Calculated properties

Crystal & Space group & System & Functional & Remark & Result \\
\hline
cubic Y$_{2}$O$_{3}$ & - & silicon replacing yttrium paired with zirconium replacing yttrium, charge -2, C1 symmetry, local vibrational mode: the only one found about its light atoms, mainly a stretch of O-Si & r²SCAN & its lab check passed, but had no case like this & isotopic shift Δν in the harmonic approximation (³⁰Si relative to ²⁸Si at the Si atom of the defect) -3.8 cm⁻¹; ¹⁶O → ¹⁸O isotope shift of the harmonic frequency for an O atom 1.77 Å from the defect Si atom -19.8 cm⁻¹ \\
2H-WS$_{2}$ & P6$_{3}$/mmc & carbon replacing sulfur paired with nitrogen replacing sulfur, 2H polytype, at the measured lattice, charge -1, C3v symmetry, local vibrational mode: the 3rd highest of 4, 2-fold degenerate & r²SCAN & - & Δω$_{harm}$ (¹⁴N → ¹⁵N at the defect N) -21.2 cm⁻¹ \\
HfSiO4 & I41/amd & Si on Hf's site next to Si on Hf's site, charge +3, C1 symmetry, local vibrational mode: the 3rd highest of 4 found about its light atoms, in a phonon gap & r²SCAN & its lab check passed, but had no case like this; further local modes may be missing & harmonic isotope shift for ²⁸Si → ³⁰Si at both Si atoms of the defect -5.2 cm⁻¹ \\
4H-SiC & P6$_{3}$mc & antisite silicon on the carbon sublattice paired with interstitial nitrogen, 4H polytype, charge +1, C1 symmetry, local vibrational mode: the 4th highest of 5, mostly of atoms other than the defect's N and Si, in a phonon gap & r²SCAN & its lab check passed, but had no case like this & isotopic shift Δν in the harmonic approximation (³⁰Si relative to ²⁸Si at the Si atom of the defect) -0.8 cm⁻¹; ¹²C→¹³C isotope shift of the harmonic frequency for one C atom 2.10 Å from the defect's Si -12.8 cm⁻¹ \\
zinc blende SiGe & F-43m & boron replacing silicon paired with the silicon vacancy, an ordered alloy, charge 0, Cs symmetry, local vibrational mode: the highest of 3 & r²SCAN & the cell may be too small; may depend on the cell's size and k-points & change in harmonic wavenumber when the defect's boron-11 atom is replaced by boron-10 25.6 cm⁻¹ \\
alpha-GaN & - & calcium replacing gallium paired with silicon replacing gallium, charge 0, C1 symmetry, local vibrational mode: the 7th highest of 9, in a phonon gap & r²SCAN & its lab check passed, but had no case like this & isotopic shift Δν in the harmonic approximation (³⁰Si relative to ²⁸Si at the Si atom of the defect) -5.7 cm⁻¹ \\
m-HfO$_{2}$ & - & titanium replacing hafnium paired with a native oxygen interstitial, charge +1, C1 symmetry, local vibrational mode: the only one, mainly a stretch of O-O & r²SCAN & its lab check passed, but had no case like this & harmonic ¹⁶O → ¹⁸O isotope shift for the defect O atom -24.4 cm⁻¹; harmonic mode shift Δν upon ¹⁸O labeling of one ¹⁶O site 1.39 Å away from the defect O -27.9 cm⁻¹ \\
molybdenite (MoS$_{2}$) & P6$_{3}$/mmc & oxygen replacing sulfur paired with the molybdenum vacancy, 2H polytype, at the measured lattice, charge -2, C1 symmetry, local vibrational mode: the only one found about its light atoms & r²SCAN & the structure may be metastable in r2SCAN & harmonic ¹⁶O → ¹⁸O isotope shift for the defect O atom -29.9 cm⁻¹ \\
rutile SnO$_{2}$ & - & nitrogen replacing oxygen paired with zinc replacing tin, charge +3, C1 symmetry, local vibrational mode: the highest of 3 & r²SCAN & its lab check passed, but had no case like this & Δω$_{harm}$ (¹⁴N → ¹⁵N at the defect N) -21.7 cm⁻¹ \\
zinc blende ZnTe & - & aluminum replacing zinc paired with interstitial hydrogen, charge 0, C3v symmetry, local vibrational mode: the highest of 3, mainly a stretch of Al-H & r²SCAN & - & Δω$_{harm}$ (H→D at the defect) -505.2 cm⁻¹; harmonic H/D frequency ratio with the defect's H replaced by D 1.393 \\
cubic Ca1 F2 & Fm-3m & lanthanum replacing calcium paired with oxygen replacing fluorine, charge 0, C3v symmetry, local vibrational mode: the only one, mainly a stretch of La-O & r²SCAN & - & harmonic ¹⁶O → ¹⁸O isotope shift for the defect O atom -23.8 cm⁻¹ \\
zincite (ZnO) & - & nitrogen replacing oxygen paired with the zinc vacancy, charge +1, C1 symmetry, local vibrational mode: the 2nd highest of 3, in a phonon gap & r²SCAN & its lab check passed, but had no case like this; the defect's name may not fit its relaxed structure & ¹⁶O → ¹⁸O isotope shift of the harmonic frequency for an O atom 1.24 Å from the defect N atom -0.8 cm⁻¹ \\
α-SnO & P4/nmm & indium replacing tin paired with nitrogen replacing oxygen, charge 0, Cs symmetry, local vibrational mode: the highest of 2 & r²SCAN & its lab check passed, but had no case like this & Δω$_{harm}$ (¹⁴N → ¹⁵N at the defect N) -14.5 cm⁻¹ \\